First-principles data

Crystal & Case & Functional & Remark & Areal density of contacts from the film's Zr to the electrode's Co [per nm²] & Shortest length of contacts from the film's Zr to the electrode's Co [Å] & Mean length of contacts from the film's Zr to the electrode's Co [Å] & Areal density of contacts from the film's Zr to the electrode's Al [per nm²] & Shortest length of contacts from the film's Zr to the electrode's Al [Å] & Mean length of contacts from the film's Zr to the electrode's Al [Å] \\
\hline
a shorted capacitor of polar (Pca21) ZrO2 (001) between CoAl(110) electrodes & 8 cation planes thick, CsCl-type CoAl strained to fit the film, abrupt single-domain model, polarization counted from cubic fluorite, at the interface that the polarization points toward & r2SCAN+rVV10 & not checked against measurements; the electrode is strained by up to 6.5%; the film reconstructed here & 20.0 & 2.76 & 3.11 & 20.0 & 2.81 & 3.12 \\